DFT results

Calculations on V₂Ta₂Sr₅O₁₅ (P3̄m1) with PBE+U yield a magnetic moment of 0.00 μB/atom.
With PBE, we obtain for HfV3O8 (P-4m2) a magnetic moment of 0.25 μB/atom.
Calculations on NbMnO₄ (Cmmm) (at 4 GPa) with AM05 yield a magnetic moment of 0.64 μB/atom.
With PW91+U, we obtain for FeSrCO₂ (P4/mmm) (-1.5% uniaxial strain along [001]) a magnetic moment of 0.41 μB/atom.
With WC, we obtain for sodium manganese dioxide (P1̄) (at 4.5 GPa) a magnetic moment of 0.00 μB/atom.
With PBE, we obtain for NbV₂TiO₈ (Pmmm) (+1.6% uniaxial strain along [100]) a magnetic moment of 0.24 μB/atom.
With PBE, we obtain for MnMgOS (Cm) (+2.4% uniaxial strain along [100]) a magnetic moment of 0.00 μB/atom.
With PBEsol, we obtain for VZrHf₂ (Imm2) (+1% biaxial strain in the (001) plane) a magnetic moment of 0.54 μB/atom.